Simulation summary

Pd<sub>4</sub>Fe (space group I4/m, No. 87) by PBEsol => bulk modulus B<sub>0</sub> 199 GPa